DFT results

WSn2MgO6 (space group No. 146) was studied in DFT-HSE06 (remark: doubtful), where its average volume per atom equals 13.2 A^3/atom. NbAs (niobium arsenide) (space group No. 160) was studied in DFT-r2SCAN, where its mass density equals 7.811 g/cc, its avg. NN distance r_NN equals 2.624 Å, its unit-cell edge length a equals 3.477 Å, its cell length c equals 20.45 Å and its ⟨d_NN⟩ (Nb site, 6-fold coordination) equals 2.633 Å. Experimentally, NbAs (tetragonal, I41md) has a density of 7.93 g/cm³. Within PET-OMat-S+D3(BJ) (machine-learned potential), Al2In2SbAs3 (space group No. 8) is found to have a wavenumber of the lowest-lying optical phonon at the Brillouin zone centre (negative if imaginary) of 39.11 cm^-1. Within EAM (force field), Au2Pt2Mo (space group No. 164) ([1-100] axis strained uniaxially by +1%) (remark: without LO-TO splitting) is found to have a maximum zone-center phonon frequency (no LO-TO splitting) of 189 cm^-1. GeSi5 (space group No. 119) ([110] axis strained uniaxially by -2%) was studied in GFN1-xTB (tight binding), where its average volume per atom equals 22.2 A^3/atom. B5N4P (space group I-4) (+1.6% uniaxial strain along [001]) was studied in DFT-r2SCAN, where its wavenumber of the lowest-lying optical phonon at the Brillouin zone centre (negative if imaginary) equals 511.1 cm^-1, its average lattice thermal conductivity at 300 K equals 161.4 W/(m·K), its κ_L perpendicular to c at 300 K equals 159.1 W/(m·K), its c-axis lattice thermal conductivity at 300 K equals 165.9 W/(m·K) and its lattice thermal conductivity (κ_xx + κ_yy + κ_zz)/3 at 300 K with one isotope per element equals 186.0 W/(m·K). AlAuHf (space group No. 194) was studied in DFT-r2SCAN, where its formation energy from the elements equals -0.57 eV per atom. ordered Hg0.5Cd0.5Se (space group No. 160) was studied in DFT-r2SCAN, where its unit-cell edge length a equals 4.358 Å, its cell length c equals 42.61 Å, its mass density equals 6.694 g/cc and its avg. NN distance r_NN equals 2.664 Å.